DFT results

At the B3PW91 level, GaAl₃SbAs₃ (P3m1, trigonal) shows a computed VBM–CBM gap of 1.09 eV.
At the SCAN level, Sc₃NiCu₂ (P4/mmm, tetragonal) shows a computed VBM–CBM gap of 0.00 eV.
According to PBEsol, ScAuO₃ (Cmmm, orthorhombic) has a CBM effective mass of 3.98 mₑ.
At the r2SCAN level, Mg₂HgZnS₄ (P3m1, trigonal) (at 2 gigapascals) shows a low-frequency dielectric constant of 9.0.
According to PBEsol, Sr2CuZn (R3m) has a formation energy from the elements of -0.13 eV per atom.
At the mBEEF level, AgCu₂Al (P6̄m2, hexagonal) shows a V/N of 13.8 Å³/atom.
At the OFR2 level, AuScO2 (R-3m) (remark: doubtful) shows a reciprocal of the direction-averaged inverse hole effective mass of 0.386 mₑ.
According to PBEsol, Pb₂CdS₃ (Immm, orthorhombic) (ε_biax = +4.5% in the (001) plane, all other strains zero) (remark: without LO-TO splitting) has a highest phonon wavenumber at q = 0 (without LO–TO splitting) of 212 cm^-1.
At the HSE06 level, CaCu₂SiSe₄ (I4̄2m, tetragonal) shows a computed VBM–CBM gap of 2.30 eV.
According to PBEsol, L12 Ni₃Sn (Pm3̄m, cubic) has a mean density of states in a window of roughly ±0.4 eV centred on E_F of 0.845 states/eV per atom, a VRH shear modulus G of 88.58 GPa, a Hill Young's modulus E_H of 229.9 GPa, a C11 of 275.5 GPa, a C12 of 146.5 GPa and a C44 of 109.5 GPa.
At the PET-OMAD-S (machine-learned potential) level, Y₂PtAu (Amm2, orthorhombic) shows a formation energy from the elements of -1.05 eV per atom.
According to PBEsol, Sc₃In₂AlN₆ (P3̄m1, trigonal) has a long-wavelength index of refraction (isotropic average) of 2.949.
According to SCAN, Sc3SiTe2 (Immm) (remark: doubtful: it includes the strain energy of another functional's geometry) has a formation energy from the elements of -1.13 eV per atom.
At the r2SCAN level, KSc₂BiO₆ (R3, rhombohedral) (at 8 gigapascals) shows a V/N of 12.8 Å³/atom.
According to BEEF-vdW, ordered MgS₀.₂Se₀.₈ (I4/mmm, tetragonal) (ε_biax = +1.5% in the (001) plane, all other strains zero) has a computed VBM–CBM gap of 1.93 eV.
At the PET-OMAD-S (machine-learned potential) level, ordered Mg₂Ge₀.₅Sn₀.₅ (R3̄m, rhombohedral) (remark: without LO-TO splitting) shows a highest phonon wavenumber at q = 0 (without LO–TO splitting) of 258 cm^-1.
According to optB88-vdW, SiP (P3̄m1, trigonal) (-1% isotropic strain within the (0001) plane) has a strain energy per atom of 2.489 meV/atom and an avg. in-plane stress (+ = tension) of -1.892 GPa.
At the PBEsol level, Ag2CuAl (P4mm) shows a softest optical mode frequency at q = 0 (negative if unstable) of 104.0 cm^-1, an ab-plane electron-phonon resistivity at 300 K of 5.419 μΩ·cm, a phonon-induced electrical resistivity in the c direction at 300 K of 6.330 μΩ·cm, an EPC constant λ of 0.272 and a mean free path l_e of conduction electrons at 300 K of 17.90 nm.
At the r2SCAN level, FeCo2Ga (Fm-3m) (-1.5% uniaxial strain along [111]) (remark: without LO-TO splitting) shows a highest phonon wavenumber at q = 0 (without LO–TO splitting) of 286 cm^-1.
At the PET-MAD-S 1.6 (machine-learned potential) level, Rb2NaBaF6 (Fm-3m) shows a formation energy from the elements of -2.92 eV per atom.
At the LDA level, Cu₃Si (P2/m, monoclinic) (using the Pt₃Si cell parameters) shows a mean density of states in a window of roughly ±0.4 eV centred on E_F of 0.376 states/eV per atom.
At the r2SCAN level, Ir₃Co (Pm3̄m, cubic) (remark: doubtful: a missing or small moment may come from starting with too little spin, or none) shows a V/N of 13.3 Å³/atom.
When SrAg2GeS4 (tetragonal) is measured, the band gap is 1.73 eV. According to r2SCAN0, SrAg₂GeS₄ (I222, orthorhombic) has a computed VBM–CBM gap of 2.36 eV.
Experimentally, unstrained MnPt3 (Cu3Au type, Pm-3m) has a saturation moment per atom of 1.01 μB (0 K, ordered state). At the HLE17 level, Cu3Au-type MnPt₃ (-0.8% isotropic strain within the (110) plane) shows a magnetic moment of 1.23 μB/atom.
At the rev-vdW-DF2 level, BaAsF (Cmcm, orthorhombic) (+1% isotropic strain within the (001) plane) shows a strain energy per atom of 1.435 meV/atom and an avg. in-plane stress (+ = tension) of 0.894 GPa.
At the PBEsol level, NbW₃VC₅ (P3m1, trigonal) (remark: without LO-TO splitting) shows a highest phonon wavenumber at q = 0 (without LO–TO splitting) of 742 cm^-1.
According to PBEsol, MgY2SiO6 (I4/m) has a softest optical mode frequency at q = 0 (negative if unstable) of -170.8 cm^-1, a mean high-frequency relative permittivity of 4.343, a long-wavelength index of refraction (isotropic average) of 2.084 and a linear birefringence (e-ray index minus o-ray index) of 0.110.
At the MACE-MPA-0 (machine-learned potential) level, MnPd₂ (Immm, orthorhombic) (remark: not the ground state) shows a softest optical mode frequency at q = 0 (negative if unstable) of 109.2 cm^-1.
At the r2SCAN+D3(BJ) level, Cs2RbKCl2F2 (P2/m) (remark: doubtful) shows a reciprocal of the direction-averaged inverse hole effective mass of 4.581 mₑ.
At the HSEsol level, RhIr₂ (I4/mmm, tetragonal) (using the RhCu₂ cell parameters) shows a mean density of states in a window of roughly ±0.2 eV centred on E_F of 0.637 states/eV per atom and an average v_F of 8.865 10⁵ m/s.
According to HSE06, LiGePSe (R3m, rhombohedral) (remark: without LO-TO splitting) has a highest phonon wavenumber at q = 0 (without LO–TO splitting) of 432 cm^-1.
According to r2SCAN+rVV10, SnPbSeTe (Pmn21) has a softest optical mode frequency at q = 0 (negative if unstable) of 21.80 cm^-1.